Simulation summary

a-Si0.74K0.26O1.61 / r²SCAN (remark: a learned potential made the glass) / static dielectric constant 5.202
amorphous Zn61Ga26W13 oxide / r2SCAN+rVV10 (remark: a learned potential made the glass) / optical dielectric constant 3.92 / static dielectric constant 14.5
a-Si0.55Ca0.36Mg0.09O1.55 / r2SCAN+rVV10 (remark: a learned potential made the glass) / mean Born charge of Ca 2.35 e / mean Born charge of Mg 1.99 e / mean Born charge of O -1.74 e / mean Born charge of Si 3.05 e
a-Ta0.84Hf0.16O2.42 / r2SCAN+rVV10 (remark: a learned potential made the glass) / mass density ρm 7.83 g/cm^3
amorphous Ta44Al36Hf13Si7 oxide / r2SCAN+rVV10 (remark: a learned potential made the glass) / vibrational specific heat (harmonic, T = 100 K) 0.144 J g⁻¹ K⁻¹ / vibrational specific heat (harmonic, T = 150 K) 0.218 J g⁻¹ K⁻¹ / vibrational specific heat (harmonic, T = 200 K) 0.278 J g⁻¹ K⁻¹ / vibrational specific heat (harmonic, T = 250 K) 0.325 J g⁻¹ K⁻¹ / vibrational specific heat (harmonic, T = 300 K) 0.361 J g⁻¹ K⁻¹ / vibrational specific heat (harmonic, T = 400 K) 0.411 J g⁻¹ K⁻¹
a-Ta0.93Ti0.07O2.46 / r2SCAN+rVV10 (remark: a learned potential made the glass) / Cahill-Pohl minimum thermal conductivity at 300 K 0.75 W/m-K / high-T Cahill-Watson-Pohl minimum thermal conductivity 0.80 W/m-K / compressional wave velocity 3.92 km s⁻¹ / transverse acoustic velocity 2.21 km s⁻¹
amorphous LaAlO3, C on O's site, mean over sites / r²SCAN (remark: the same calculation in HSE06 failed its lab check; a learned potential made the glass) / charge-state transition level (2+/+) referenced to the VBM 2.02 eV / charge-state transition level (+/0) referenced to the VBM 2.88 eV / acceptor ionization energy (0/-) 2.53 eV / charge-state transition level (-/2-) referenced to the VBM 3.01 eV / charge-state transition level (+/-) referenced to the VBM 2.71 eV / charge-state transition level (0/2-) referenced to the VBM 2.77 eV
a-Si-N-O (40 at.% N and 20 at.% O, balance Si), Ge_Si defect / HSE (remark: this method failed its lab check in oxides; a learned potential made the glass; the carrier often lies away from the defect) / site-to-site spread (1σ) of the (+1/0) transition level above the valence band maximum 0.31 eV